Calculated properties

DD-PBE0 on HSE06 geometries predicts that a defect pair of a zirconium atom occupying a hafnium lattice site and a zirconium atom occupying a hafnium lattice site (Zr_Hf–Zr_Hf) in monoclinic HfO2 (P21/c, #14) (charge -1, spin 1/2, about C1 symmetry, nucleus: Hf with 7 O at 2.05 to 2.24 Å, 3.43 Å from the atom with the most spin) (remark: hardly checked against measurements for such a metal; the isotropic part lacks core polarization) has a ¹⁷⁷Hf isotropic hyperfine parameter a_iso of 16.2 MHz and a dipolar ¹⁷⁷Hf hyperfine coupling constant T (A∥ = a_iso + 2T) of -0.74 MHz.